Q: What does HISS give for an N vacancy with added F near the interface of Si3N4 on the polar faces of GaN (5.1 Å into the amorphous Si3N4 from interface 1, the Ga face, (0001), of GaN against Si3N4) (remark: one site in one model; a metastable level in HSE06; includes a wider rearrangement of the stack; the same calculation in HSE06 missed its lab check)?
A: The Et − Ev (+1/0), GaN is 2.66 eV.

Q: What does r²SCAN give for missing O atom near the interface of a SiO2 film on GaN(1-100) (z = 2.3 Å into a-SiO2 (z = 0 at interface 1), bonding neighbors: 2 Si) (remark: one site in one model; the same calculation in HSE06 missed its lab check)?
A: The Et − Ev (+2/0), GaN is 0.84 eV.

Q: What does HSE06 give for an O vacancy near the interface of Al2O3 on GaN(0001) (1.1 Å into the amorphous Al2O3 from interface 2, the N face, (000-1), of GaN against Al2O3) (remark: one site in one model; one charge is only metastable; the glass itself may hold the carrier; the defect moves or rebonds away from this site; this method missed its lab check)?
A: The Et − Ev (0/-1), GaN is 3.77 eV and the Et − Ev (-1/-2), GaN is 4.11 eV.

Q: What does r²SCAN give for V_Ga near the interface of pseudomorphic Al0.25Ga0.75N on GaN(0001) (distance 4.2 Å into the Al0.25Ga0.75N from interface 1, Ga-face GaN(0001) against Al0.25Ga0.75N, site coordinated by 4 N) (remark: one site in one model; a metastable level in HSE06; the defect moves or rebonds away from this site; not converged with the cell's size; the same calculation in HSE06 missed its lab check)?
A: The Et − Ev (+3/+2), GaN is 0.45 eV.